r2SCAN meta-GGA run on RhTe3 (space group Im-3) finished: density ρ = 7.26 g/cc, energy relative to competing phases = 181 meV/atom, cohesive energy per atom = 3.24 eV/atom, total DOS at the Fermi energy = 0.53 per eV per atom
r2SCAN meta-GGA run on Ir4NiW5 (space group Pmma, No. 51) finished: density ρ = 19.96 g/cc, energy relative to competing phases = 30 meV/atom, cohesive energy per atom = 7.52 eV/atom, total DOS at the Fermi energy = 0.52 per eV per atom